First-principles data

| crystal | system | functional | remark | result |
|---|---|---|---|---|
| amorphous mixed oxide of indium, gallium and zinc in the atomic proportions 2:1:3 | Zn atom (bonded to 3 O; to 4 O without the defect; 1.91 Å from the defect) at an O vacancy (charge 0; the missing O was bonded to 1 Ga and 3 Zn; nearest metals Ga at 1.6 Å, Zn at 1.7 Å, Zn at 1.9 Å, Zn at 2.4 Å and Zn at 3.4 Å) | LAK on r²SCAN geometries | such values missed their lab check; a learned potential made the glass | ⁶⁷Zn quadrupolar coupling constant C_Q 17.2 MHz |
| amorphous gallium-zinc oxide (1:1 Ga:Zn) | Zn atom (bonded to 4 O; 2.72 Å from the defect) at interstitial H (charge -1; as a hydroxyl; nearest metals Zn at 2.4 Å, Zn at 2.5 Å, Ga at 2.6 Å, Zn at 2.7 Å and Ga at 2.9 Å) | DFT (r2SCAN) | such values missed their lab check; a learned potential made the glass; metals trap two of the electrons | ⁶⁷Zn quadrupolar coupling constant C_Q 18.3 MHz; asymmetry η_Q of the quadrupole coupling tensor 0.32 |
| amorphous InGaZnO4 | Zn atom (bonded to 4 O; 3.03 Å from the defect) at an O vacancy holding one H (charge -1; as H on metal; the missing O was bonded to 3 In and 1 Zn; nearest metals In at 2.1 Å, In at 2.1 Å, In at 2.4 Å, Zn at 2.4 Å and Zn at 3.0 Å) | HSE06 on r²SCAN geometries | such values missed their lab check; a learned potential made the glass; it may ionize in a larger cell; metals trap two of the electrons, and in HSE06 such forms are almost never as stable as charge +1 | ⁶⁷Zn quadrupolar coupling constant C_Q -16.0 MHz |
| amorphous mixed oxide of indium, gallium and zinc in the atomic proportions 1:1:4 | Zn atom (bonded to 4 O; 3.49 Å from the defect) at an O vacancy with one H 4.2 Å away (charge -1; as H on metal; the missing O was bonded to 1 In and 3 Zn; the metals nearest to the vacant site are Ga at 1.5 Å, In at 1.8 Å, Zn at 2.5 Å, Zn at 2.6 Å and Zn at 3.3 Å) | HSE06 on r²SCAN geometries | such values missed their lab check; a learned potential made the glass; metals trap two of the electrons, and in HSE06 such forms are almost never as stable as charge +1 | ⁶⁷Zn quadrupolar coupling constant C_Q 14.1 MHz |